{"formula": "Hf2SnC MAX phase", "xc": "r2SCAN", "magnetic moment per atom [μB per atom]": 0.00}